Calculations on triclinic KSnS3 [No. 2] with r2SCAN+rVV10 yield a density of 3.21 g/cm³, an energy above competing phases of 22 meV/atom and a cohesive energy of 3.54 eV/atom.
With r2SCAN, we obtain for triclinic BaSrB2O5 [No. 2] a density of 4.01 g/cm³, an energy above competing phases of 9 meV/atom and a cohesive energy of 6.37 eV/atom.
With r2SCAN, we obtain for hexagonal Sc3Ti2Ir3 [No. 193] a density of 9.53 g/cm³, an energy above competing phases of 64 meV/atom, a cohesive energy of 6.21 eV/atom and a states at Fermi level of 0.78 per eV per atom.
With PBE, we obtain for BaSbF5 [P4/nmm] a density of 4.64 g/cm³, an energy above competing phases of 34 meV/atom and a cohesive energy of 4.49 eV/atom.
With r2SCAN, we obtain for orthorhombic Th2NbN3 [No. 71] a density of 10.63 g/cm³, an energy above competing phases of 85 meV/atom, a cohesive energy of 7.00 eV/atom and a states at Fermi level of 0.38 per eV per atom.
Calculations on monoclinic Sr3Mn2O6(O2) [No. 8] with r2SCAN+U yield a density of 5.17 g/cm³ and an energy above competing phases of 56 meV/atom.
Calculations on orthorhombic CsRb2Tl2Br5 [No. 71] with r2SCAN+rVV10 yield a density of 4.64 g/cm³, an energy above competing phases of 32 meV/atom and a cohesive energy of 3.01 eV/atom.
With r2SCAN, we obtain for rhombohedral disilver selenide [No. 148] a density of 7.31 g/cm³, an energy above competing phases of 15 meV/atom and a cohesive energy of 2.87 eV/atom. Experiment gives Ag2Se (P212121) a cohesive energy of 2.91 eV per atom (heats of formation). Experiment gives Ag2Se (orthorhombic, P212121) a density of 8.237 g/cm³ (293 K, X-ray diffraction).
With r2SCAN+U, we obtain for tetragonal LiNi4FeF12 [No. 109] a density of 4.39 g/cm³ and an energy above competing phases of 13 meV/atom.
With r2SCAN, we obtain for ScNbAs2 [P63/mmc] (no spin) a density of 6.31 g/cm³, a cohesive energy of 5.11 eV/atom and a states at Fermi level of 0.08 per eV per atom.
Calculations on tetragonal MgNiSn [No. 136] with r2SCAN yield a density of 6.17 g/cm³, a cohesive energy of 3.42 eV/atom and a states at Fermi level of 0.44 per eV per atom.
Calculations on monoclinic MgMnF4 [No. 13] with r2SCAN+U+rVV10 yield a density of 3.69 g/cm³ and an energy above competing phases of 7 meV/atom.
With PBE, we obtain for FeOCl-type zirconium nitride bromide a density of 4.16 g/cm³, an energy above competing phases of 7 meV/atom and a cohesive energy of 5.93 eV/atom.
Calculations on layered perovskite dirubidium manganese tetrafluoride with r2SCAN+rVV10 yield a density of 4.14 g/cm³, an energy above competing phases of -3 meV/atom and a cohesive energy of 4.25 eV/atom. Measurements on it find a density of 3.987 g/cm³ (K2NiF4 type, X-ray density).
With r2SCAN+U, we obtain for tetragonal RaBaFe4O8 [No. 81] a density of 4.79 g/cm³ and an energy above competing phases of 54 meV/atom.
With r2SCAN+U, we obtain for orthorhombic Li2NiO2F [No. 71] a density of 4.08 g/cm³ and an energy above competing phases of 68 meV/atom.